crystal & symmetry & case & method & calculated widest gap near the Fermi level [eV] & calculated gap between filled and empty levels [eV] \\
\hline
Cs3 P1 S3 & R3m & - & r²SCAN & 2.759 & 2.759 \\
Cs1 O8 S2 V1 & P$\bar{3}$ & neutral vacant O site (4-fold site), 36 atoms per supercell & PBEsol & 1.894 & 0.108 \\